First-principles data

At the PET-OMat-S (machine-learned potential) level, quaternary Heusler MnFeCoSi shows an enthalpy of mixing ΔH_mix from the F4̄3m end members Mn₂CoSi and Fe₂CoSi of -16.93 meV/atom.